r²SCAN+U run on (100)-oriented nickel metasilicate surface (C2/c), terminated by half a plane of Ni, with 2 O beneath finished: mean surface energy γ = 1.28 J/m^2, unoccupied surface-state depth (Ec − Ess) = 1.36 eV, average tensile surface stress (τ11 + τ22)/2 = -0.4 N/m
r²SCAN+rVV10 run on (01-18)-oriented ordered Mg0.5Hg0.5Te surface (R3m), MgHgTe2-terminated, with MgHgTe2 beneath finished: mean surface energy γ = 0.35 J/m^2, average tensile surface stress (τ11 + τ22)/2 = 0.3 N/m
r2SCAN meta-GGA run on (10-11)-oriented Y8CoIn3 surface (P6_3mc), Y-terminated, with 2 In beneath and, on the other side, Co-terminated, with YIn beneath finished: mean surface energy γ = 1.20 J/m^2, average tensile surface stress (τ11 + τ22)/2 = 0.5 N/m
r2SCAN meta-GGA run on (001)-oriented MgZr2O5 surface (Cmcm), MgO-terminated, with O beneath and, on the other side, O-terminated, with ZrO beneath finished: mean surface energy γ = 1.11 J/m^2, position of filled surface states above the valence band edge = 0.14 eV, unoccupied surface-state depth (Ec − Ess) = 0.35 eV, average tensile surface stress (τ11 + τ22)/2 = 0.0 N/m
r2SCAN meta-GGA run on Ca10V3O12(PO4)3F2 (P-6), (0001) surface, ending in half a plane of Ca over 3 O and, on the other side, ending in half a plane of Ca over 3 O and Ca3V3O6F finished: mean surface energy γ = 0.72 J/m^2, position of filled surface states above the valence band edge = 0.17 eV, average tensile surface stress (τ11 + τ22)/2 = 1.1 N/m
r2SCAN meta-GGA run on (11-21)-oriented GdPdZn surface (P-62m), PdZn-terminated, with Gd beneath and, on the other side, terminated by 2 Pd, with 2 Gd beneath finished: mean surface energy γ = 1.13 J/m^2, average tensile surface stress (τ11 + τ22)/2 = 0.8 N/m
r2SCAN meta-GGA run on (0001)-oriented Fe3Co2Al3 surface (R3m), Al-terminated, with Co beneath and, on the other side, Fe-terminated, with Al, Co and Fe beneath finished: mean surface energy γ = 2.35 J/m^2, average tensile surface stress (τ11 + τ22)/2 = 0.1 N/m
r2SCAN meta-GGA run on (101)-oriented HfRh4Zn3 surface (P4/mmm), terminated by 2 Rh, with HfZn beneath and, on the other side, terminated by 2 Zn, with 2 Rh beneath finished: mean surface energy γ = 2.37 J/m^2, average tensile surface stress (τ11 + τ22)/2 = 1.5 N/m
r2SCAN meta-GGA run on (101)-oriented CaFe4Al8 surface (I4/mmm), terminated by half a plane of Al, with Al and Fe2Al2 beneath and, on the other side, terminated by half a plane of Al, with CaFe2Al2 beneath finished: mean surface energy γ = 1.69 J/m^2, average tensile surface stress (τ11 + τ22)/2 = 0.4 N/m
r2SCAN meta-GGA run on (110)-oriented Cr2As surface (P4/nmm), Cr-terminated, with CrAs beneath and, on the other side, CrAs-terminated, with Cr beneath finished: mean surface energy γ = 1.10 J/m^2, average tensile surface stress (τ11 + τ22)/2 = 0.9 N/m
r²SCAN+rVV10 run on (20-1)-oriented Sc5SbTe5 surface (C2/m), Sc2Te3-terminated, with Sc3SbTe2 beneath and, on the other side, Sc3SbTe2-terminated, with Sc2Te3 beneath finished: mean surface energy γ = 0.60 J/m^2, average tensile surface stress (τ11 + τ22)/2 = 1.1 N/m
r2SCAN meta-GGA run on ScTi2Ga4 (I4/mmm), (110) surface, ending in Ga over 2 Ti and, on the other side, ending in ScGa2 over Ga finished: mean surface energy γ = 1.61 J/m^2, average tensile surface stress (τ11 + τ22)/2 = 2.1 N/m
r2SCAN meta-GGA run on (10-10)-oriented κ-Zr9Mo4B surface, terminated by half a plane of Zr, with 2 Zr and 2 Zr beneath and, on the other side, terminated by half a plane of Zr, with B beneath finished: mean surface energy γ = 2.01 J/m^2, average tensile surface stress (τ11 + τ22)/2 = 1.5 N/m
r2SCAN meta-GGA run on (110)-oriented Co3Ni surface (Pm-3m), terminated by 2 Co, with CoNi beneath and, on the other side, CoNi-terminated, with 2 Co beneath finished: mean surface energy γ = 2.68 J/m^2, average tensile surface stress (τ11 + τ22)/2 = 1.5 N/m
r2SCAN meta-GGA run on half-Heusler MnIrSb (F-43m), (100) surface, ending in half a plane of Ir over MnSb finished: mean surface energy γ = 1.60 J/m^2, average tensile surface stress (τ11 + τ22)/2 = 1.1 N/m
r2SCAN meta-GGA run on La3Ga5TaO14 (P321), (11-21) surface, ending in half a plane of O over O finished: mean surface energy γ = 0.70 J/m^2, average tensile surface stress (τ11 + τ22)/2 = 1.7 N/m
r²SCAN+rVV10 run on Ag3InAl2Se6 (I-4), (105) surface, ending in Ag over Se and Ag and, on the other side, ending in AlSe over Se finished: mean surface energy γ = 0.54 J/m^2, position of filled surface states above the valence band edge = 0.26 eV, average tensile surface stress (τ11 + τ22)/2 = 0.4 N/m
r2SCAN meta-GGA run on HfZrO4 (I41md), (101) surface, ending in 2 O over 2 O and Hf3Zr and, on the other side, ending in 2 O over 2 O and HfZr3 finished: mean surface energy γ = 1.31 J/m^2, position of filled surface states above the valence band edge = 0.55 eV, average tensile surface stress (τ11 + τ22)/2 = 4.8 N/m
r2SCAN meta-GGA run on (001)-oriented Ti4VIn3 surface (P4/mmm), Ti-terminated, with V beneath and, on the other side, In-terminated, with Ti, In, Ti and In beneath finished: mean surface energy γ = 1.49 J/m^2, average tensile surface stress (τ11 + τ22)/2 = 2.4 N/m
r2SCAN meta-GGA run on (001)-oriented Cu2HgGeSe2S2 surface (C2), terminated by half a plane of Hg, with Se beneath finished: mean surface energy γ = 0.39 J/m^2, average tensile surface stress (τ11 + τ22)/2 = 0.1 N/m
r2SCAN meta-GGA run on RbCuPdF5 (Imma), (101) surface, ending in 2 F over Rb and, on the other side, ending in 2 F over F finished: mean surface energy γ = 0.26 J/m^2, average tensile surface stress (τ11 + τ22)/2 = 0.6 N/m
r2SCAN meta-GGA run on Zr2Co3Sn2 (R3m), (0001) surface, ending in Sn over Co and, on the other side, ending in Zr over Co and Sn finished: mean surface energy γ = 1.60 J/m^2, average tensile surface stress (τ11 + τ22)/2 = 1.2 N/m
r²SCAN+rVV10 run on (0001)-oriented Sr2ZnAl surface (R3m), Sr-terminated, with ZnAl beneath finished: mean surface energy γ = 0.30 J/m^2, work of cleavage = 38.0 meV/Å², average tensile surface stress (τ11 + τ22)/2 = -0.4 N/m
r2SCAN meta-GGA run on Y2Hf2N3 (C2/m), (100) surface, ending in Hf over 2 N and, on the other side, ending in Y over N finished: mean surface energy γ = 2.36 J/m^2, average tensile surface stress (τ11 + τ22)/2 = -0.2 N/m
r2SCAN meta-GGA run on (10-10)-oriented Mg2AuAl surface (P6_3/mmc), terminated by 2 Al, with Mg2Au beneath and, on the other side, Mg2Au-terminated, with Mg2Au beneath finished: mean surface energy γ = 1.19 J/m^2, average tensile surface stress (τ11 + τ22)/2 = 0.9 N/m
r2SCAN meta-GGA run on LaRhAsN (P4/nmm), (001) surface, ending in As over 2 Rh and, on the other side, ending in La over N finished: mean surface energy γ = 0.84 J/m^2, average tensile surface stress (τ11 + τ22)/2 = 1.6 N/m
r2SCAN meta-GGA run on Ti4P3 (I-43d), (110) surface, ending in P over TiP and, on the other side, ending in TiP over 2 Ti finished: mean surface energy γ = 1.79 J/m^2, average tensile surface stress (τ11 + τ22)/2 = 1.2 N/m
r2SCAN meta-GGA run on (10-10)-oriented Sr2Mg17 surface (P6_3/mmc), terminated by 2 Mg, with Sr2Mg2 beneath and, on the other side, terminated by 4 Mg, with SrMg6 beneath finished: mean surface energy γ = 0.76 J/m^2, average tensile surface stress (τ11 + τ22)/2 = 0.3 N/m
r2SCAN meta-GGA run on (001)-oriented NbPd3Zn2 surface (P4/mmm), Zn-terminated, with Pd and Zn beneath and, on the other side, Pd-terminated, with Nb beneath finished: mean surface energy γ = 1.62 J/m^2, average tensile surface stress (τ11 + τ22)/2 = 1.3 N/m
r2SCAN meta-GGA run on (110)-oriented L12 Pt3Ag surface, terminated by 2 Pt, with PtAg beneath and, on the other side, PtAg-terminated, with 2 Pt beneath finished: mean surface energy γ = 1.80 J/m^2, average tensile surface stress (τ11 + τ22)/2 = 2.1 N/m
r2SCAN meta-GGA run on (10-12)-oriented ErCuGe surface (P6_3mc), terminated by half a plane of Cu, with Ge and 2 Er beneath and, on the other side, terminated by half a plane of Cu, with Ge beneath finished: mean surface energy γ = 1.47 J/m^2, average tensile surface stress (τ11 + τ22)/2 = 0.7 N/m
r2SCAN meta-GGA run on (001)-oriented La2Y3Si4 surface (P2_1/c), Y-terminated, with La beneath and, on the other side, La-terminated, with 2 Si beneath finished: mean surface energy γ = 1.05 J/m^2, average tensile surface stress (τ11 + τ22)/2 = 0.5 N/m